Calculated properties

| formula | system | method | remark | reaction energy (from the separated reactants to the separated products) [eV] |
|---|---|---|---|---|
| amorphous HfO2 with 6.7 F per nm² | reaction [C2H6N]* + MoCl5 → Cl* + [C2H6N]MoCl4 at a full inhibitor layer of (dimethylamino)trimethylsilane (bound by SiMe3(NMe2) + F* → C2H6N* + SiC3H9F; 2.5 per nm²), 1.19 nm² cell | r2SCAN+rVV10 | not checked against measurements; one patch of a glass that a learned potential made; other bonds change too; the slab has a lower form | -1.00 |